crystal  case  method  remark  log10 of the rate of passage through the TS in s⁻¹ per free site from the gas-phase reactant at 1 Torr and 25 °C  log10 of the rate of passage through the TS in s⁻¹ per free site from the gas-phase reactant at 1 Torr and 250 °C  log10 of the rate of passage through the TS in s⁻¹ per free site from the gas-phase reactant at 1 Torr and 600 °C  log10(k/s⁻¹) for barrier crossing from the adsorbed state at 25 °C  log10(k/s⁻¹) for barrier crossing from the adsorbed state at 250 °C
Ge(100)-(2×1), with one Br on each dimer atom  etch step (*Ge)2(*GeBr)GeBr + HCl(g) → (*Ge)2GeBrCl + *GeHBr (HCl breaking the Ge-Ge dimer bond), 1.28 nm² cell  transition-state theory on r2SCAN+rVV10  this method missed its lab check on barriers  -25.2  -13.1  -6.5  -19.2  -6.1